According to r2SCAN molecular dynamics, the recoil ejection of MoF from the surface of F/Mo(110) at a coverage of 3.6 atoms/nm² (kick along the outward normal to the group MoF as a whole with ligands that it shared with its neighbours, which has 10 Mo-Mo and 2 F-Mo bonds to the surface and whose Mo lies 1.43 Å below the highest atom, 0.84 nm² cell at 0 K, one trajectory after a recoil of 9.093 eV) has a vertical displacement of MoF at 147.11 fs of 3.50 Å, a vertical displacement of MoF at 194.71 fs of 4.01 Å and a vertical displacement of MoF at 260.09 fs of 4.52 Å.